Computed values

BLYP+D3 predicts that a two-dimensional crystal of ordered In₀.₅Ga₀.₅Cl₃ (remark: doubtful: the cell and its end members may not have kept one structure) has an energy of mixing from InCl3 and GaCl3 as such sheets of 3.069 meV/atom.